Calculated properties

HSE06 predicts that Sr<sub>2</sub>FeH<sub>6</sub> (Fm-3m) has a theoretical smallest direct band-gap energy E<sub>g</sub>,dir of 3.80 eV. HSE06 predicts that Ge<sub>3</sub>Te<sub>2</sub>Se (P3m1) has a theoretical smallest direct band-gap energy E<sub>g</sub>,dir of 0.83 eV. HSE06 gives LiPbSeBr (P4/nmm) a theoretical smallest direct band-gap energy E<sub>g</sub>,dir of 1.54 eV. HSE06 gives KNO<sub>3</sub> (P6<sub>3</sub>/mmc) a theoretical smallest direct band-gap energy E<sub>g</sub>,dir of 4.87 eV.